Ag at the Σ27 (115)[1-10] symmetric tilt grain boundary in fcc Cu, boundary loaded with 1.0 solute atoms per nm² by r2SCAN (remark: this method missed its lab check; may depend on the cell's size) -> minimum segregation energy over all sites, relative to the most stable bulk Cu site (negative if bound) -0.49 eV
gas-phase DEA channel CF3CO + e⁻ → CF2CO⁻ (rearranged) + F, parent molecule: trifluoroacetyl radical by r2SCAN-D4//ωB97X-D3(BJ) (remark: not checked against measurements) -> thermochemical reaction threshold ΔE(0 K) 2.51 eV
nitrogen substituting for oxygen in amorphous indium gallium zinc oxide (In:Ga:Zn = 2:1:1), on a threefold-coordinated O site with Ga (1.86, 1.90 Å) and In (2.05 Å) neighbors in the pristine host by HSE06 (relaxed in HSE06) (remark: a learned potential made the glass; not checked against measurements, and a related check on crystals missed; one site in one model) -> (+/0) CTL below the CBM 1.15 eV, (0/-) CTL below the CBM 0.31 eV, (+/-) CTL above the VBM 1.78 eV, (+/0) CTL above the VBM 1.36 eV, (0/-) CTL above the VBM 2.20 eV
gas-phase reaction HCl + Si(OSiH3)3 → H + SiCl(OSiH3)3, second reactant: a molecular model of an E′ centre, which is a threefold Si with an unpaired electron; surface modeled: silica by ωB97X-D3(BJ) -> internuclear separation of the reacting H–Cl bond in the first reactant 1.28 Å, BO_Mayer(H–Cl) of the reacting bond in reactant 1 0.99
amorphous Ga-Zn oxide (Ga:Zn = 1:1), Ga atom (bonded to 4 O; 3.18 Å from the defect) at interstitial H (charge +1; as a hydroxyl; nearest metals Ga at 2.2 Å, Zn at 2.4 Å, Zn at 2.5 Å, Zn at 2.6 Å and Ga at 2.7 Å) by r2SCAN (remark: not checked against measurements; a learned potential made the glass; without the cell's charged background, about 0.2 eV higher per unit of positive charge; with the core hole its sign may differ) -> Ga 1s binding energy shift in the initial-state approximation, relative to the Ga mean in the pristine film 0.37 eV, Ga 1s binding energy shift in the initial-state approximation, relative to the same atom without the defect 0.01 eV
amorphous multicomponent oxide with In, Ga and Zn cations in a mole ratio of 1:3:2, In atom (neighbours O at 2.10, 2.12, 2.15, 2.17, 2.25 and 2.32 Å; nearest metal Ga at 2.91 Å; 5.04 Å from the defect) at an O vacancy (charge +1; the missing O was bonded to 1 In, 1 Ga and 1 Zn; nearest metals Zn at 1.7 Å, Ga at 1.9 Å, In at 2.6 Å, Ga at 3.0 Å and Ga at 3.0 Å) by LAK on r2SCAN geometries (remark: not checked against measurements; a learned potential made the glass; the isotropic part lacks core polarization; this form is never the stable one in HSE06) -> isotropic hyperfine parameter a for In-115 60.2 MHz, principal hyperfine parameter A_ii of ¹¹⁵In (smallest in magnitude) 57.7 MHz, intermediate-magnitude principal value of the ¹¹⁵In hyperfine tensor 57.9 MHz, A_max(¹¹⁵In) (hyperfine principal value of largest magnitude) 65.1 MHz
bare TiN(100), reaction Mo(MeCp)(CO)2(NO) → O* + C8H7MoNO2* (Mo(MeCp)(CO)2(NO) = dicarbonyl(methylcyclopentadienyl)(nitrosyl)molybdenum) at a full inhibitor layer of acetylacetone (enol) (bound by Hacac → C5H7O2* + ½ H2; 3.4 per nm²), less one molecule per cell,, 1.78 nm² cell by r2SCAN+rVV10 -> TS bond length of the reacting N–O pair 1.75 Å, TS bond length of the reacting N–Ti pair 1.94 Å, TS bond length of the reacting O–Ti pair 1.96 Å
clean (110) surface of RuAl, Br atom (bonded to H, and to Ru of the surface) of intact adsorbed HBr, coverage 1.00 × 10¹⁴ cm⁻² by r2SCAN ΔSCF on r2SCAN+rVV10 geometries (remark: not checked against measurements; at best metastable, as a reacted form is lower) -> Br 3d5/2 binding energy plus the adsorbate-free surface's work function minus the 3d5/2 binding energy of Br bonded to H in gaseous HBr -1.86 eV, Br 3d5/2 initial-state shift vs. H-bound Br in HBr(g), adsorbate-free surface work function added 1.50 eV, final-state relaxation contribution to the Br 3d5/2 chemical shift from bromine bonded to hydrogen in the free HBr molecule, vacuum-referenced by adding the adsorbate-free surface's work function -3.36 eV